First-principles data

compound; symmetry; case; functional; remark; equilibrium vacancy-mechanism diffusion activation energy Q, measured from its lowest-energy site [eV]
Au; #225; Y in solid solution; r²SCAN; this method missed its lab check on differences between solutes; 0.95
Hf; P63/mmc; dissolved V; optB86b-vdW on r²SCAN geometries; the same calculation in r2SCAN missed its lab check on differences between solutes; 3.02
Ti; #194; Fe in solid solution; optB86b-vdW on r²SCAN geometries; "the same calculation in r2SCAN missed its lab check on differences between solutes; this route is in doubt"; 2.71
W; Pm-3n; dissolved Cr; RPBE on r²SCAN geometries; the same calculation in r2SCAN missed its lab check on differences between solutes; 6.10